r2SCAN+rVV10 predicts that (NH4)2C8O4F4 (space group C2/m, #12) has a B0 of 32 GPa.

r2SCAN gives Mg4Pd5Au4 (space group I4/m, #87) a CIELAB lightness of 83, a colour parameter a* of 1, a CIE 1976 b* coordinate of 6 and a colour coordinate C* (CIELAB) of 6.